{"formula": "CrPd5Au2", "sg": "I4/mmm", "xc": "r2SCAN", "field gradient Vzz (Au) [×10²¹ V/m²]": 9.49, "field gradient's asymmetry (Au)": 0.24}
{"formula": "Ca3Ir2In3", "sg": "Pnma", "xc": "r2SCAN", "field gradient Vzz (Ir) [×10²¹ V/m²]": 11.8, "field gradient's asymmetry (Ir)": 0.98, "quadrupole coupling size (Ir) [MHz]": 234, "highest NQR line (Ir) [MHz]": 134}
{"formula": "RhAuIn2", "sg": "P4/mmm", "xc": "r2SCAN", "field gradient Vzz (Au) [×10²¹ V/m²]": 4.89, "field gradient's asymmetry (Au)": 0.00, "quadrupole coupling size (Au) [MHz]": 64.7, "highest NQR line (Au) [MHz]": 32.3}
{"formula": "DyAuAl", "sg": "Pnma", "xc": "r2SCAN", "field gradient Vzz (Au) [×10²¹ V/m²]": 10.7, "field gradient's asymmetry (Au)": 0.82, "quadrupole coupling size (Au) [MHz]": 141, "highest NQR line (Au) [MHz]": 78.1}
{"formula": "Zn₃Pt₂Zr₂", "sg": "#12", "xc": "r2SCAN", "field gradient Vzz (Pt) [×10²¹ V/m²]": 9.86, "field gradient's asymmetry (Pt)": 0.48}
{"formula": "GaZn₂IrSc₄", "sg": "#166", "xc": "r2SCAN", "field gradient Vzz (Ir) [×10²¹ V/m²]": 4.08, "field gradient's asymmetry (Ir)": 0.00, "quadrupole coupling size (Ir) [MHz]": 80.6, "highest NQR line (Ir) [MHz]": 40.3}
{"formula": "TiCrIr2B2", "sg": "P-62m", "xc": "r2SCAN", "field gradient Vzz (Ir) [×10²¹ V/m²]": 15.2, "field gradient's asymmetry (Ir)": 0.75, "quadrupole coupling size (Ir) [MHz]": 300, "highest NQR line (Ir) [MHz]": 163}
{"formula": "La8Ru3Ir2", "sg": "C2/m", "xc": "r2SCAN", "field gradient Vzz (Ir) [×10²¹ V/m²]": -18.1, "field gradient's asymmetry (Ir)": 0.48, "quadrupole coupling size (Ir) [MHz]": 357, "highest NQR line (Ir) [MHz]": 185}
{"formula": "NbVIrPt", "sg": "Pmmm", "xc": "r2SCAN", "field gradient Vzz (V) [×10²¹ V/m²]": 0.29, "field gradient's asymmetry (V)": 0.98}
{"formula": "IrNi₃Mg₂", "sg": "#194", "xc": "r2SCAN", "field gradient Vzz (Ir) [×10²¹ V/m²]": -10.2, "field gradient's asymmetry (Ir)": 0.00, "quadrupole coupling size (Ir) [MHz]": 202, "highest NQR line (Ir) [MHz]": 101}
{"formula": "In₂HgNa₂Br₆", "sg": "#12", "xc": "r²SCAN+rVV10", "field gradient Vzz (Hg) [×10²¹ V/m²]": -4.01, "field gradient's asymmetry (Hg)": 0.92}
{"formula": "GaPt₂Y", "sg": "#194", "xc": "r2SCAN", "field gradient Vzz (Pt) [×10²¹ V/m²]": -7.61, "field gradient's asymmetry (Pt)": 0.00}
{"formula": "ZnAuZr₂", "sg": "#123", "xc": "r2SCAN", "field gradient Vzz (Au) [×10²¹ V/m²]": -17.5, "field gradient's asymmetry (Au)": 0.00}
{"formula": "GaPtRhMn", "sg": "#47", "xc": "r2SCAN", "field gradient Vzz (Pt) [×10²¹ V/m²]": 16.0, "field gradient's asymmetry (Pt)": 0.89}
{"formula": "Ga₂AuPd₃", "sg": "#72", "xc": "r2SCAN", "field gradient Vzz (Au) [×10²¹ V/m²]": 13.9, "field gradient's asymmetry (Au)": 0.36, "quadrupole coupling size (Au) [MHz]": 184, "highest NQR line (Au) [MHz]": 94.2}
{"formula": "La5IrSn2", "sg": "Pbam", "xc": "r2SCAN", "field gradient Vzz (Ir) [×10²¹ V/m²]": 49.6, "field gradient's asymmetry (Ir)": 0.08, "quadrupole coupling size (Ir) [MHz]": 978, "highest NQR line (Ir) [MHz]": 489}
{"formula": "HgTl₂RbBr₅", "sg": "#140", "xc": "r²SCAN+rVV10", "field gradient Vzz (Rb) [×10²¹ V/m²]": -0.078, "quadrupole coupling size (Rb) [MHz]": 0.252, "highest NQR line (Rb) [MHz]": 0.126, "field gradient's asymmetry (Tl)": 0.47}
{"formula": "In₂PtBa₂", "sg": "#12", "xc": "r2SCAN", "field gradient Vzz (Pt) [×10²¹ V/m²]": -20.9, "field gradient's asymmetry (Pt)": 0.22}
{"formula": "Ga₈Pt₂Rh", "sg": "#12", "xc": "r2SCAN", "field gradient Vzz (Pt) [×10²¹ V/m²]": 11.3, "field gradient's asymmetry (Pt)": 0.88}
{"formula": "PtCo", "sg": "#141", "xc": "r2SCAN", "field gradient Vzz (Pt) [×10²¹ V/m²]": -2.86, "field gradient's asymmetry (Pt)": 0.00}
{"formula": "GaPtRh₃", "sg": "#15", "xc": "r2SCAN", "field gradient Vzz (Pt) [×10²¹ V/m²]": -5.36, "field gradient's asymmetry (Pt)": 0.41}
{"formula": "Pt₂EuLa", "sg": "#38", "xc": "r2SCAN", "field gradient Vzz (Eu) [×10²¹ V/m²]": 1.12, "field gradient's asymmetry (Eu)": 0.64}
{"formula": "IrCo₂Ti₃", "sg": "#123", "xc": "r2SCAN", "field gradient Vzz (Ir) [×10²¹ V/m²]": -12.0, "field gradient's asymmetry (Ir)": 0.00}
{"formula": "Hg₂Cs₂F₇", "sg": "#2", "xc": "r2SCAN", "field gradient Vzz (Hg) [×10²¹ V/m²]": -19.9, "field gradient's asymmetry (Hg)": 0.22}